DD-PBE0 on HSE06 geometries predicts that a substitutional Au atom in diamond cubic Si (charge 0, spin 1/2, about C1 symmetry, nucleus: Si with 3 Si at 2.30 to 2.39 Å and 1 Au at 2.41 Å, 3.82 Å from the atom with the most spin) (remark: not the lowest state that a search found; the ground state is unsure; rough, as it's sensitive to the k-mesh; the isotropic part lacks core polarization) has a ²⁹Si isotropic hf coupling (Axx + Ayy + Azz)/3 of 24.3 MHz and an anisotropic ²⁹Si hyperfine constant b (A∥ = a + 2b) of 4.35 MHz.